Task: estimate the r2SCAN meta-GGA result for the (101) surface of Ni2TiSi (Pnma) (remark: on (101), S next to Ti, H to Ni and Ti).
Answer: activation barrier E<sub>a</sub> for H<sub>2</sub>S(ads) dissociation calculated with the r2SCAN functional 0.20 eV and r²SCAN transition state energy for dissociative chemisorption of H<sub>2</sub>S -0.862 eV